| compound | system | functional | remark | result |
|---|---|---|---|---|
| ZnO (wurtzite), Mg content 16.7% of cation sites | (0001) film at -2% biaxial strain, one quasi-random Zn40Mg8O48 cell, uniform polarization reversal through the layered hexagonal structure | r²SCAN+rVV10 | - | transition-state cell volume normalized per cation site 22.26 Å3; c/a ratio at the transition state 1.618; theoretical band gap (at the transition state) 1.7 eV |
| polar orthorhombic (Pca21) ZrO2 with La on 12.5% of the cation sites and compensating vacancies on 3.12% of the O sites | stress-free, one quasi-random Zr28La4O62 cell | r²SCAN+rVV10 | the polar phase is strongly distorted | volume/cation 35.21 Å3; mean polar off-site displacement of the anion sublattice from fluorite 0.178 angstrom |
| zinc blende GaN doped with 41.7% Y on the cation sites | stress-free, one quasi-random Ga28Y20N48 cell | r²SCAN+rVV10 | - | volume/cation 27.62 Å3 |
| Hf0.5Zr0.5O2 in the polar orthorhombic Pca2_1 structure with La replacing 3.12% and Ga replacing 3.12% of the cations, charge-balanced by vacancies on 1.56% of the O sites | stress-free, one quasi-random Hf15Zr15LaGaO63 cell, uniform polarization reversal with oxygen crossing the cation planes, through Pbcm | r²SCAN+rVV10 | - | transition-state cell volume normalized per cation site 32.91 Å3; theoretical band gap (at the transition state) 4.1 eV |
| wurtzite GaN with Be on 6.25% of the cation sites and compensating vacancies on 2.08% of the N sites | stress-free, one quasi-random Ga45Be3N47 cell | r²SCAN+rVV10 | - | volume/cation 22.35 Å3; lattice parameter ratio c/a 1.632; ū (cell-averaged internal parameter) 0.3766 |
| ZnO (wurtzite), Be content 8.33% of cation sites | (0001) film at +1% biaxial strain, one quasi-random Zn44Be4O48 cell | r²SCAN+rVV10 | - | volume/cation 22.63 Å3; lattice parameter ratio c/a 1.580; ū (cell-averaged internal parameter) 0.3846; mean in-plane stress (tensile positive) 2.3 GPa |
| AlN (wurtzite), Mg content 4.17% and Si content 4.17% of cation sites | stress-free, one quasi-random Al44Mg2Si2N48 cell | r²SCAN+rVV10 | - | volume/cation 20.79 Å3; lattice parameter ratio c/a 1.602; ū (cell-averaged internal parameter) 0.3816 |
| polar o-HfO2 co-doped with cation-site Al (6.25%) and anion-site F (3.12%) | stress-free, one quasi-random Hf30Al2O62F2 cell, uniform polarization reversal with the polar and spacer layers swapping roles | r²SCAN+rVV10 | - | transition-state cell volume normalized per cation site 34.65 Å3; theoretical band gap (at the transition state) 5.4 eV |
| antipolar orthorhombic Pbca Hf0.5Zr0.5O2 with cation fractions of 3.12% gadolinium and 3.12% tantalum | stress-free, one quasi-random Hf15Zr15GdTaO64 cell | r²SCAN+rVV10 | - | volume/cation 33.38 Å3 |
| polar orthorhombic ZrO2 (No. 29) with 3.12% of the anions replaced by N and 1.56% of the O sites vacant to balance charge | stress-free, Zr32O61N2 cell | r²SCAN+rVV10 | - | volume/cation 34.02 Å3; mean polar off-site displacement of the anion sublattice from fluorite 0.273 angstrom |
| polar o-HfO2 with 6.25% of the cations replaced by Ti | (111) film at -1% biaxial strain, one quasi-random Hf30Ti2O64 cell, uniform polarization reversal through the tetragonal structure | r²SCAN+rVV10 | the tetragonal structure is distorted | transition-state cell volume normalized per cation site 33.02 Å3; theoretical band gap (at the transition state) 3.7 eV |
| Si-doped antipolar orthorhombic Pbca Hf0.5Zr0.5O2 with 3.12% of the cation sites occupied by Si | stress-free, one quasi-random Zr16Hf15SiO64 cell | r²SCAN+rVV10 | - | volume/cation 33.08 Å3 |